Simulation summary

L12 MnPt3 was studied in DFT-r2SCAN, where its N(E) within ~0.2 eV of EF equals 0.709 states/eV per atom, its Fermi-surface average of vF equals 4.586 10⁵ m/s, its near-EF spin polarization equals 20.85 %, its Hill shear modulus equals 95.83 GPa, its Young's modulus E in the Hill approximation equals 252.2 GPa and its C11 equals 319.5 GPa.
Within DFT-HSE06, Zr2S (P6_3/mmc) (at 2.5 GPa) is found to have a N(E) within ~0.2 eV of EF of 0.300 states/eV per atom.